According to HSE06, the (11-20) surface of Al₂B₂P₃As in #156 (7.0 Å thick film) has a calculated band gap of 1.86 eV. According to HSE06, the (110) surface of Sc₅Ru₄Rh intermetallic in #123 (9.0 Å thick film) has a calculated band gap of 0.00 eV. According to HSE06+D3(BJ), a sheet of ZrV2Te6 in C2/m (2 layers) has a calculated band gap of 0.00 eV. According to r²SCAN+D3(BJ), the (10-10) surface of yttrium palladium arsenide Y₂PdAs₂ in #186 (11.0 Å thick film) has a calculated band gap of 0.00 eV. According to HSE06, the (110) surface of YSc₄Hf intermetallic in #38 (8.3 Å thick film) has a calculated band gap of 0.00 eV. According to HISS, the zirconium niobium telluride Zr₂NbTe₆ in #12 has a calculated band gap of 0.00 eV. At the PBEsol level, the (100) surface of cadmium zinc sulfide CdZnS₂ in #115 (13.8 Å thick film) shows a calculated band gap of 1.68 eV. According to MS-PBEl, the (101) surface of Y₅AgIn₄ intermetallic in #123 (10.5 Å thick film) has a calculated band gap of 0.00 eV. At the PBEsol level, the (11-20) surface of NaTbSe2 in R-3m (8.2 Å film) (remark: doubtful: the gap is so narrow that the bands may be crossed or inverted) shows a calculated band gap of 0.13 eV. According to HSE06, Co₂PdAu₅Ni₆ intermetallic in #5 has a calculated band gap of 0.00 eV. According to HISS, a 2D slab of Sn₂PtS₅Se in #8 (2 layers thick) has a calculated band gap of 2.45 eV. At the SOGGA level, the (100) surface of NpAsS in P4/nmm (3.8 Å film) shows a calculated band gap of 0.00 eV. According to HSEsol, the (100) surface of Cu₂GeSe₃ in #36 (17.5 Å thick film) has a calculated band gap of 1.16 eV. In the lab, bulk Cu2GeSe3 (Imm2) shows a band gap of 0.8 eV. According to OFR2, Zr3SeS in Cmcm has a calculated band gap of 0.00 eV. At the HSE06 level, the (110) surface of AgCu₃ intermetallic in #123 (7.6 Å thick film) shows a calculated band gap of 0.00 eV. According to HSEsol+SOC, the (001) surface of Ta2PtPd4 in C2/m (12.6 Å film) has a calculated band gap of 0.00 eV. At the HISS level, the (010) surface of silver aluminum telluride Ag₂AlTe₃ in #9 (6.6 Å thick film) shows a calculated band gap of 0.00 eV. According to HSE06, a (10-10) film of Rb2O (about 14 Å thick, with K for the outermost Rb) has a calculated band gap of 0.98 eV. According to r²SCAN, the (010) surface of lanthanum platinum phosphide La₃Pt₃P₂ in #63 (11.0 Å thick film) has a calculated band gap of 0.00 eV. At the HSE06 level, the (110) surface of ScPdCuSn intermetallic in #216 (6.8 Å thick film) shows a calculated band gap of 0.00 eV. At the evGW0@r²SCAN level, Cu₂Al₂S₃Te in #5 shows a calculated band gap of 2.08 eV. At the HSE06 level, the (100) surface of indium gallium aluminum phosphide InGa₂Al₂P₅ in #119 (3.9 Å thick film) shows a calculated band gap of 2.45 eV. At the PBEsol+DMFT level, the (110) surface of RhGaO4 in I41md (11.2 Å film) shows a calculated band gap of 0.00 eV. At the r²SCAN level, the (100) surface of cesium bismuth fluoride CsBi₂F₇ in #65 (3.6 Å thick film) shows a calculated band gap of 4.45 eV. At the HSE06 level, the (100) surface of tantalum germanide Ta₃Ge₂ in #127 (3.4 Å thick film) shows a calculated band gap of 0.00 eV. According to HSE06, Mg₂La₈Ag₄ZnCu in #10 has a calculated band gap of 0.00 eV. According to HISS, the (110) surface of Mg₂SeTe in #122 (4.4 Å thick film) has a calculated band gap of 4.11 eV. According to r²SCAN+rVV10, Sr₂Au₂Sn intermetallic in #12 has a calculated band gap of 0.00 eV. According to HSE06, the (100) surface of Pt₂Cu intermetallic in #62 (7.6 Å thick film) has a calculated band gap of 0.00 eV. According to r²SCAN+SOC, the (11-20) surface of scandium indium sulfide Sc₂InS in #160 (5.3 Å thick film) has a calculated band gap of 0.00 eV. At the PBEsol level, V9Ir in C2/m shows a calculated band gap of 0.00 eV. At the LDA level, the (110) surface of HfZrMoIr intermetallic in #216 (11.5 Å thick film) shows a calculated band gap of 0.00 eV.